{"formula": "YNiZn4", "sg": "P63/mmc", "xc": "r²SCAN", "density [g/cm³]": 7.20, "energy above competing phases [meV/atom]": 1, "cohesive energy [eV/atom]": 2.83, "states at Fermi level [per eV per atom]": 0.54}